Simulation summary

MgTi3Ni4 in #166 / DFT (r2SCAN) (remark: the magnetic order is undecided) / net spin moment: 0.0 μ_B/atom
Sr14Sn3As12 in #146, (10-11) surface plane / r²SCAN+rVV10 (remark: may be polar) / surface formation energy: 0.8 J m-2
Ba3In2P4 in #15, (101) surface plane / DFT (r2SCAN) / ionisation energy: 3.6 eV
Hf3GeO8 in #121 / DD-RSH-CAM with spin-orbit coupling / calculated DD-RSH-CAM Eg(min. direct) − Eg(fundamental): 0.15 eV
Ba3Ca2Si2N6 in #15 / hybrid DFT (HSE06) / E_form: -1.1 eV/atom
Mg3NF3 in Pm-3m, temperature: 300, grain: 20 / DFT (PBEsol) / phonon thermal conductivity κph in the best heat-conducting direction at 300 K (Boltzmann transport, PBEsol functional): 16.74 W/m·K / κl,avg (300 K, isotopically pure, BTE, PBEsol): 17.15 W/m·K / four-phonon scattering fraction for heat-carrying phonons at 300 K (BTE, PBEsol): 17.9 % / MFP above which phonons contribute half of κL at 300 K from the Boltzmann transport equation with PBEsol: 30.6 nm / κ_lat (a axis, 300 K, PBEsol BTE): 16.74 W/m·K / κL along b at 300 K (BTE, PBEsol): 16.74 W/m·K
ScTiSn in I4/mmm / DFT (r2SCAN) / net spin moment: 0.6 μ_B/atom
Cs2AgBiCl6 double perovskite in Fm-3m / r²SCAN+rVV10, without spin-orbit coupling, over all directions / me*: 0.39 m_0
BaZnOSe in Cmcm, temperature: 300 / DFT (r2SCAN) / κL along c at 300 K (r2SCAN-BTE): 2.99 W/m·K / lattice thermal conductivity enhancement on isotopic purification at 300 K (r2SCAN): 0.8 %
Ca2NbO4 in #55 / DFT (r2SCAN) / mean atomic volume: 13 Å³ per atom
alpha-Mg2V2O7, (010) surface plane / DFT (r2SCAN) / ionisation energy: 8.4 eV
CoRuSe4 in #14 / DFT (r2SCAN) / density: 7.54 g/cc / decomposition energy (negative if stable): 22 meV per atom / atomization energy per atom: 3.93 eV/atom / D(EF): 0.25 per eV per atom
Ge4Te3S in #31 / r²SCAN+rVV10 / net spin moment: 0.0 μ_B/atom
A15 Mo3Si / DFT (r2SCAN) / net spin moment: 0.0 μ_B/atom
nitratine (NaNO3) in R-3c / BSE on r²SCAN / nitrogen K-edge XANES linear dichroic signal: 21.67 Mb / energy of the first N K-edge peak below the conduction band minimum (BSE): 7.0 eV
AgCu2NbSe4 in #111 / DFT (r2SCAN) / mean atomic volume: 25 Å³ per atom
Sc3Ni8Au in #160 / DFT (r2SCAN) (remark: the magnetic order is undecided) / max. atomic moment: 0.15 Bohr magnetons / μ0M: 0.05 T / spin polarization ratio at the Fermi energy (absolute value): 15 % / energy of the lowest non-ferromagnetic order relative to the ferromagnetic state: 0.0 meV per magnetic atom
Ti3W13 in #166, (10-17) surface plane / DFT (r2SCAN) / surface formation energy: 3.5 J m-2
SrCu4Si2 in Cmmm, (130) surface / DFT (r2SCAN) / E_vac − EF: 3.7 eV
SO2 in #41 / r²SCAN+rVV10 / density: 2.09 g/cc / decomposition energy (negative if stable): -32 meV per atom / atomization energy per atom: 3.99 eV/atom; vs observed: SO2 (phase not stated): density = 1.9 g/cm³
BeSiSb2 in #122 / r²SCAN+rVV10 / density: 4.79 g/cc / decomposition energy (negative if stable): 39 meV per atom / atomization energy per atom: 3.53 eV/atom
HfO2 in P42/nmc / DFT (r2SCAN) / ε∞: 4.73 / frequency of the softest optical mode at the Brillouin-zone center: 59 cm⁻¹ / highest Γ-point phonon frequency including LO–TO splitting: 724 cm⁻¹ / average frequency ω_avg of the polar lattice vibrations: 61 cm⁻¹; vs observed: HfO2 (phase not stated): electronic permittivity = 4 (refractive index squared)
calcium ferrite-type MgAl2O4 in #62, (001) surface plane / DFT (r2SCAN) / surface formation energy: 1.2 J m-2; vs observed: MgAl2O4 (spinel, Fd-3m): mean surface energy = 1.8 J/m² (surface enthalpy, derived indirectly, oxide melt solution calorimetry)
CaFe2O4 in #63 / DFT (r2SCAN) / thermal-conductivity-weighted median phonon mean free path at 300 K from r2SCAN BTE calculations: 15.5 nm / r2SCAN BTE 4ph share of heat-carrying phonon scattering at T = 300 K: 14.3 %